- a free-standing (101) film of 6 cation layers cut from tetragonal (P42/nmc) Hf0.5Zr0.5O2, indexed on a 3.6 × 3.6 × 5.2 Å cell, Hf and Zr in alternate planes, bare, doped with 2 Lu for Hf and 1 O vacancy per 45 Å² cell, dopants in the outermost cation layer: r2SCAN+rVV10 (remark: not checked against measurements; the doped film is only metastable) ⟨ECoN⟩ of Lu 6.1, mean distance from Lu to its bonded neighbours 2.247 angstrom, average net Bader charge per Lu atom 2.15 e, closest Lu···Lu contact distance 3.61 angstrom, minimum distance r_min from Lu to the O vacancy site 2.22 angstrom, mean change in the vectors of bonds distant from the dopant sites 0.01 angstrom